Simulation summary

Co-Pt compound CoPt3 [Pm-3m] / phonons alone in PBEsol, with the spins held in order, at 300 K / phonon-limited electron mean free path at 300 K 11.6 nm / electron-phonon resistivity ρe-ph at T = 300 K 7.67 micro-ohm cm
Mn-Fe-Ga compound MnFe14Ga [Cmmm] / phonons alone in PBEsol, with the spins held in order, at 300 K / phonon-limited electron mean free path at 300 K 4.8 nm / electron-phonon resistivity ρe-ph at T = 300 K 29.51 micro-ohm cm
Y-Co-Al compound Y2Co15Al2 [R-3m] / phonons alone in PBEsol, with the spins held in order, at 300 K / phonon-limited electron mean free path at 300 K 10.1 nm / electron-phonon resistivity ρe-ph at T = 300 K 29.73 micro-ohm cm
Fe13Co2 [C2/m] / phonons alone in PBEsol, with the spins held in order, at 300 K / phonon-limited electron mean free path at 300 K 13.7 nm / electron-phonon resistivity ρe-ph at T = 300 K 8.41 micro-ohm cm